r2SCAN gives a Zn atom (bonded to 4 O at 1.92 to 2.02 Å) (the higher in coupling of 2 such) in a-GaZnO (Ga:Zn = 1:1) (defect-free, melt-quenched sample 4) (remark: such values missed their lab check; a learned potential made the glass; the sign means little, as η is near 1) a ⁶⁷Zn NQCC (C_Q) of 14.5 MHz and an EFG tensor asymmetry of 0.99.
r2SCAN gives a Zn atom (bonded to 4 O at 1.90 to 2.14 Å) in a-InZnO (In:Zn = 1:3) (defect-free, melt-quenched sample 5) (remark: such values missed their lab check; a learned potential made the glass) a ⁶⁷Zn NQCC (C_Q) of 36.4 MHz and an EFG tensor asymmetry of 0.50.
r2SCAN gives a Zn atom (bonded to 4 O; 3.30 Å from the defect) at an O vacancy holding two H (charge +2; as one H on metal and a hydroxyl; the missing O was bonded to 1 Ga and 3 Zn; nearest metals Zn at 1.7 Å, Zn at 2.0 Å, Zn at 2.9 Å, Ga at 3.0 Å and Zn at 3.1 Å) in a-GaZnO (Ga:Zn = 1:2) (remark: such values missed their lab check; a learned potential made the glass; includes a lasting rearrangement of the glass) a ⁶⁷Zn NQCC (C_Q) of -24.7 MHz and an EFG tensor asymmetry of 0.36.
LAK on r²SCAN geometries predicts that a Zn atom (bonded to 4 O; 2.88 Å from the defect) at an O vacancy (charge 0; the missing O was bonded to 2 In and 2 Ga; nearest metals In at 1.9 Å, Ga at 2.1 Å, Ga at 2.2 Å, In at 2.4 Å and Zn at 2.9 Å) in amorphous In-Ga-Zn-O (In:Ga:Zn = 2:1:2) (remark: such values missed their lab check; a learned potential made the glass; it may ionize in a larger cell) has a ⁶⁷Zn NQCC (C_Q) of 29.7 MHz.